{"formula": "NiV2O6", "sg": "C2/c", "case": "start: r²SCAN", "xc": "spin-polarised G₀W₀@r2SCAN (with r2SCAN+U's spin-orbit coupling added)", "band gap by G0W0 from r2SCAN with spin-orbit coupling [eV]": 3.63, "splitting of the conduction edge between the spins by G0W0 from r2SCAN with spin-orbit coupling [eV]": 0.00, "margin from the conduction edge up to the lowest empty d level by G0W0 from r2SCAN with spin-orbit coupling [eV]": 0.00}